Cu6GeMg [P4/mmm, no. 123]; r2SCAN+rVV10; density of states within about 0.2 eV of the Fermi energy: 0.309 states/eV per atom
ordered ZnS0.8Te0.2 [I-4, no. 82]; LDA; harmonic mean of the directional hole effective masses: 0.363 mₑ